Computed values

At the r2SCAN meta-GGA level, the nitrogen-on-oxygen substitutional defect in amorphous indium-gallium-zinc oxide (In:Ga:Zn molar ratio of 3:2:1) (at an O site originally bonded to Ga at 1.87 Å, Zn at 2.04 Å, Zn at 2.09 Å, In at 2.10 Å, Fermi level at the conduction band minimum, against ½N2 and ½O2) (remark: a learned potential made the glass; not checked against measurements, and a related check on crystals missed; one site in one model; includes a lasting rearrangement of the glass) shows a formation energy (charge +1) of 5.98 eV.
At the rev-vdW-DF2 level, flake-C13 adsorbed on Ru(0001) (flake-C13: three fused rings of six bare carbon atoms, around one that they share) (remark: this method missed its lab check) shows a formation energy (against CH4(g) and H2(g)) of 19.70 eV.
According to RPBE//rev-vdW-DF2, Ir(CF3C(O)CC(CF3)O)(ads) on Ir(211) (remark: the same calculation in rev-vdW-DF2 missed its lab check) has a formation energy (against Ir(s), H2O(g), CH4(g), HF(g) and H2(g)) of 11.60 eV.
According to r²SCAN+rVV10//rev-vdW-DF2, CH3N(C)CHC(ads) on Ni(111) (remark: the same calculation in rev-vdW-DF2 missed its lab check) has a formation energy (against CH4(g), NH3(g) and H2(g)) of 5.54 eV.
According to optB88-vdW//rev-vdW-DF2, CH3N(C)CH2 on Al/Co-terminated CoAl(110) (remark: the same calculation in rev-vdW-DF2 missed its lab check) has a formation energy (against CH4(g), NH3(g) and H2(g)) of 3.09 eV.
According to r2SCAN meta-GGA, Cl interstitial in amorphous InGaZnO4 (at a site where it rests at charge -1 as a chloride ion, with Cl bonded to In at 2.50 Å, Ga at 2.58 Å, Ga at 2.68 Å, Fermi level at the conduction band minimum, against ½Cl2) (remark: a learned potential made the glass; not checked against measurements; one site in one model; includes a lasting rearrangement of the glass) has a formation energy (charge -1) of -0.67 eV.
According to rev-vdW-DF2, CH3O adsorbed on the Mo(110) surface precovered with 7.1 × 10^14 F atoms/cm² (1.12 nm² cell) (remark: this method missed its lab check on clean surfaces) has a formation energy (against CH4(g), H2O(g) and H2(g)) of -0.40 eV and a change in adsorption energy from the clean surface (positive if weaker) of 0.13 eV.
According to HSE06 (relaxed in HSE06), substitutional F on the O site in amorphous In-Zn-O (In:Zn = 1:3) (at an O site originally bonded to Zn at 1.93 Å, Zn at 2.02 Å, Zn at 2.03 Å, In at 2.11 Å, Fermi level at the conduction band minimum, against ½F2 and ½O2) (remark: a learned potential made the glass; not checked against measurements; one site in one model) has a formation energy (charge +1) of -0.68 eV and a formation energy (charge -1) of 0.80 eV.
At the DD-PBE0 level, a peroxide-type STH defect (q = +2) in a-InGaZnO (In/Ga/Zn = 2/1/2) (on atoms within a few Å of an O site at the top of the valence band, originally bonded to Zn at 1.85 Å, Zn at 1.90 Å, In at 2.11 Å, Fermi level at the conduction band minimum, against the perfect film) (remark: a learned potential made the glass; not checked against measurements, and a related check on crystals missed; one site in one model) shows a formation energy (charge +2) of 3.17 eV.
At the HSE06 hybrid DFT level, an O vacancy near the interface of amorphous Al2O3 on amorphous SiO2 (1.2 Å into the amorphous Al2O3 from interface 1, at a site bonded to 3 Al, Fermi level at the VBM of amorphous Al2O3, against O2 molecules) (remark: one site in one model; a nearby site is lower; a lower state of another sort isn't counted; includes a wider rearrangement of the stack; a lower structure may be missing; not checked against measurements) shows a formation energy (charge +2) of -0.68 eV.
According to DD-PBE0, interstitial O in amorphous In-Ga-Zn-O with an In:Ga:Zn atomic ratio of 3:1:1 (at a site where it rests at charge 0 as a peroxide ion, with O bonded to In at 2.19 Å, In at 2.25 Å, and O bonded to Zn at 2.05 Å, In at 2.23 Å, Fermi level at the conduction band minimum, against ½O2) (remark: a learned potential made the glass; not checked against measurements, and a related check on crystals missed; one site in one model; includes a lasting rearrangement of the glass) has a formation energy (charge -2) of -1.05 eV.
According to rev-vdW-DF2, Al(N(CH3)2)2Cp adsorbed on Al-terminated Al3Ta(110) (remark: this method missed its lab check) has a formation energy (against Al(N(CH3)2)2Cp(g)) of -3.08 eV and a formation energy (against Al(s), CH4(g), NH3(g) and H2(g)) of 6.14 eV.
According to optB88-vdW//rev-vdW-DF2, SiIN(CH3)2 adsorbed on Si-terminated ZrSi2(021) (axes c < a < b) (remark: the same calculation in rev-vdW-DF2 missed its lab check) has a formation energy (against CH4(g), NH3(g), SiH4(g), HI(g) and H2(g)) of -0.59 eV.
At the RPBE on r²SCAN geometries level, a vacancy of Ta in amorphous Cu50Ta50 (mean over sites) (remark: not checked against measurements; a learned potential made the glass; only 2 sites gave a value; sites were chosen for an easy hop of the host's atom) shows a formation energy (against bulk Ta) of 2.09 eV.
At the HSE06 hybrid DFT level, an N vacancy near the interface of SiO2 on Si3N4 (5.8 Å into the amorphous Si3N4 from interface 1, at a site bonded to 3 Si, Fermi level at the VBM of amorphous Si3N4, against N2 molecules) (remark: one site in one model; includes a wider rearrangement of the stack; not checked against measurements) shows a formation energy (charge +1) of 0.72 eV, a formation energy (charge 0) of 2.80 eV and a formation energy (charge -3) of 13.37 eV.
At the RPBE//rev-vdW-DF2 level, CHCHC on the (111) surface of rhodium precovered with 4.0 CH3C species per nm² (1.01 nm² cell) (remark: the same calculation in rev-vdW-DF2 missed its lab check on clean surfaces) shows a formation energy (against CH4(g) and H2(g)) of 4.62 eV and a change in adsorption energy from the clean surface (positive if weaker) of 0.39 eV.
At the rev-vdW-DF2 level, MoO(OH)Cl2 adsorbed on Si-terminated tetragonal MoSi2(112) (remark: this method missed its lab check) shows a formation energy (against Mo(s), HCl(g), H2O(g) and H2(g)) of -3.76 eV.
At the HISS level, the fluorine-on-oxygen substitutional defect in amorphous indium-gallium-zinc oxide (In:Ga:Zn molar ratio of 1:1:4) (at an O site originally bonded to Zn at 1.94 Å, Zn at 1.99 Å, Zn at 2.01 Å, Zn at 2.02 Å, Fermi level at the conduction band minimum, against ½F2 and ½O2) (remark: a learned potential made the glass; not checked against measurements; one site in one model; may include the glass's own relaxation) shows a formation energy (charge +1) of -0.53 eV and a formation energy (charge -1) of 0.62 eV.
According to r²SCAN+rVV10//rev-vdW-DF2, Ni(PF3)3 adsorbed on Ni/Si-terminated NiSi(111) (remark: the same calculation in rev-vdW-DF2 missed its lab check) has a formation energy (against Ni(s), HF(g), PH3(g) and H2(g)) of -7.70 eV.
According to r2SCAN meta-GGA, interstitial O atom in the vicinity of the a-SiO2/a-InGaZnO4 interface (2.9 Å into the amorphous InGaZnO4 from interface 2, bonded to 2 O + 1 Zn at charge +2, bonded to 1 In + 1 Si + 2 Zn at charge -2, Fermi level at the VBM of amorphous InGaZnO4, against O2 molecules) (remark: one site in one model; its depth differs with its charge; not checked against measurements) has a formation energy (charge +1) of 0.40 eV and a formation energy (charge -1) of 1.82 eV.
According to r²SCAN+rVV10//rev-vdW-DF2, adsorbed SiBr2I on the Si termination of C49-TiSi2(021) (indexed with a < c < b) (remark: the same calculation in rev-vdW-DF2 missed its lab check; the surface itself rearranges; a bond is so stretched that an adsorbate may be little more than its pieces; some starts fell apart, so it may be short-lived) has a formation energy (against HBr(g), SiH4(g), HI(g) and H2(g)) of -3.47 eV.
At the HISS level, interstitial O near the interface of Si4O5N2 on Si(001) (5.0 Å into the amorphous Si4O5N2 from interface 2, bonded to 1 N + 1 Si at charge 0, bonded to 2 Si at charge -2, Fermi level at the VBM of Si, against O2 molecules) (remark: one site in one model; not converged with the cell's size; its depth differs with its charge; not checked against measurements) shows a formation energy (charge -1) of 0.93 eV.
At the RPBE//rev-vdW-DF2 level, CH2NC on MnP-type RhSi(011), Si-terminated, in the b < a < c axis setting (remark: the same calculation in rev-vdW-DF2 missed its lab check) shows a formation energy (against CH4(g), NH3(g) and H2(g)) of 4.10 eV.
At the HSE06 hybrid DFT level, a substitutional H on an O site in amorphous indium gallium oxide (In/Ga = 1/1) (mean over 5 sites with 3 In + 1 Ga around the site, Fermi level at the conduction band minimum, against ½O2 and ½H2) (remark: a learned potential made the glass; not checked against measurements) shows a formation energy (charge +1) of 3.34 eV.
According to optB88-vdW//rev-vdW-DF2, Si(CH3)2(OH) adsorbed on W(110) (remark: the same calculation in rev-vdW-DF2 missed its lab check) has a formation energy (against CH4(g), SiH4(g), H2O(g) and H2(g)) of -1.95 eV.
According to r²SCAN+rVV10//rev-vdW-DF2, AlH2 on Al/Sc-terminated Al3Sc(111) (remark: the same calculation in rev-vdW-DF2 missed its lab check; some starts fell apart, so it may be short-lived) has a formation energy (against Al(s) and H2(g)) of -0.47 eV.
According to rev-vdW-DF2, Nb(N(CH3)2) adsorbed on Si-terminated NbSi2(10-12) (remark: this method missed its lab check) has a formation energy (against Nb(s), CH4(g), NH3(g) and H2(g)) of 0.66 eV.
According to optB88-vdW//rev-vdW-DF2, CH3N(CH)CH2 adsorbed on Cu(111) (remark: the same calculation in rev-vdW-DF2 missed its lab check) has a formation energy (against CH4(g), NH3(g) and H2(g)) of 4.13 eV.
According to optB88-vdW//rev-vdW-DF2, cyclo[CH2CH2CH2CHCHCH]/TiSi(210) (Si termination, b < c < a) (remark: the same calculation in rev-vdW-DF2 missed its lab check) has a formation energy (against CH4(g) and H2(g)) of 4.81 eV.
According to HISS, the nitrogen-on-oxygen substitutional defect in amorphous indium-gallium-zinc oxide (In:Ga:Zn molar ratio of 4:1:1) (at an O site originally bonded to Ga at 1.98 Å, Zn at 2.05 Å, In at 2.11 Å, In at 2.21 Å, Fermi level at the conduction band minimum, against ½N2 and ½O2) (remark: a learned potential made the glass; not checked against measurements, and a related check on crystals missed; one site in one model; may include the glass's own relaxation) has a formation energy (charge -1) of 3.82 eV.
At the optB88-vdW//rev-vdW-DF2 level, Ni(cyclo[CCHCHCHCH])(NO) adsorbed on Ni-terminated δ-Ni2Si(100) (axes b < a < c) (remark: the same calculation in rev-vdW-DF2 missed its lab check) shows a formation energy (against Ni(s), CH4(g), NH3(g), H2O(g) and H2(g)) of 7.38 eV.
At the r2SCAN meta-GGA level, one F atom replacing one O atom in a-Ga2O3 (at an O site originally bonded to Ga at 1.86 Å, Ga at 1.89 Å, Ga at 1.96 Å, Fermi level at the conduction band minimum, against ½F2 and ½O2) (remark: a learned potential made the glass; not checked against measurements; one site in one model) shows a formation energy (charge +1) of 0.09 eV.